Calculated properties

TaO in Pm-3m
functional: r²SCAN-L
density of states within about 0.2 eV of the Fermi level: 0.288 states/eV per atom